First-principles data

* GaInO4Zn (space group P2/m), Al–Li complex (AlZn–LiZn), Ga and Zn ordered in rows, charge 0, atom: O with 2 Ga at 1.87 to 2.03 Å, 1 Li at 1.96 Å and 1 Zn at 1.96 Å, 2.0 Å from the defect: DFT-r2SCAN QTAIM atomic charge of O in the ground state -1.32 e, Δq_Bader(O) relative to the pristine bulk -0.02 e
* amorphous In-Ga oxide (In:Ga = 1:1), O atom (bonded to 2 In and 1 Ga; 3.42 Å from the defect) at an O vacancy (charge +2; the missing O was bonded to 2 In and 1 Ga; nearest metals In at 2.2 Å, In at 2.2 Å, Ga at 2.3 Å, Ga at 3.5 Å and Ga at 3.5 Å): DFT-r2SCAN (remark: not checked against measurements; a learned potential made the glass; without the cell's charged background, about 0.2 eV higher per unit of positive charge; with the core hole its sign may differ) O 1s BE shift (initial state only) vs. mean O BE of the defect-free film -0.34 eV, initial-state O 1s core-level binding energy shift relative to the same atom in the defect-free structure -0.32 eV